DFT results

ordered CdTe0.75Se0.25 in I-42m, No. 121 by r2SCAN+rVV10 => elastic shear modulus 14 GPa, Young's modulus 37 GPa
beta-trisilicon tetranitride by r2SCAN+rVV10 => elastic shear modulus 130 GPa, Young's modulus 334 GPa [lab value: shear modulus 126 GPa (β, ceramic, isotropic polycrystal), Young's modulus 290 GPa (β (hexagonal))]
Co5Ga in P-62m, No. 189 by r2SCAN => elastic shear modulus 89 GPa, Young's modulus 233 GPa
Lu2O2Se in P-3m1 by r2SCAN => elastic shear modulus 73 GPa, Young's modulus 185 GPa
211 MAX phase AlCNb2 by r2SCAN => elastic shear modulus 120 GPa, Young's modulus 296 GPa [lab value: shear modulus 117 GPa, Young's modulus 286 GPa]
Ag3Hg2In3Te8 in P-4, No. 81 by r2SCAN+rVV10 => elastic shear modulus 13 GPa, Young's modulus 37 GPa
PbS4Sc2 in Pnma, No. 62 by r2SCAN => elastic shear modulus 37 GPa, Young's modulus 96 GPa
GaIr3U2 in P63/mmc, No. 194 by r2SCAN => elastic shear modulus 74 GPa, Young's modulus 197 GPa